ZnSe, phosphorus at the selenium position, charge -1 | HSE | radial distance R of the 4 nearest Zn atoms from P 2.30 Å | P–Zn bond-stretching force constant (4 nearest Zn neighbours) 6.9 eV/Å²